{"formula": "a-In-Zn-O (cation ratio In:Zn = 2:1)", "case": "11 O atoms (those within 4 Å of the defect) at an O vacancy (charge 0; the missing O was bonded to 3 In and 1 Zn; nearest metals In at 2.0 Å, In at 2.1 Å, In at 2.5 Å, Zn at 2.8 Å and In at 3.0 Å)", "xc": "r2SCAN", "remark": "not checked against measurements; a learned potential made the glass; it may ionize in a larger cell", "average initial-state O 1s core-level binding energy shift relative to the same atoms in the defect-free structure [eV]": 0.03}